compound & case & method & remark & ΔE$_B$(O 1s) relative to the same site in the perfect lattice [eV] & O 1s XPS chemical shift vs. the mean of all oxygen sites in the defect-free crystal [eV] & initial-state component of the oxygen 1s XPS chemical shift, referenced to the same crystallographic site in the defect-free host [eV] & final-state relaxation contribution to the O 1s BE shift from the perfect-lattice value at the same site [eV] \\
\hline
baddeleyite-type HfO$_2$ & interstitial tungsten (W$_{i}$), charge 0, atom: O with 3 Hf at 2.13 to 2.17 Å and 1 W at 2.17 Å, 2.2 Å from the defect & r2SCAN ΔSCF & such values missed their lab check; the ground state's spin is unsure & 0.49 & 0.25 & 0.69 & -0.20 \\
beta-Ga$_2$O$_3$ & lithium–silicon defect pair (Li$_{Ga}$–Si$_{Ga}$), charge -1, on the Ga site with 4 O at 1.84 to 1.87 Å and the Ga site with 6 O at 1.94 to 2.07 Å, atom: O with 1 Si at 1.68 Å and 2 Ga at 2.05 to 2.22 Å, 1.7 Å from the defect & r2SCAN ΔSCF & such values missed their lab check & 0.18 & 0.28 & -0.12 & 0.30 \\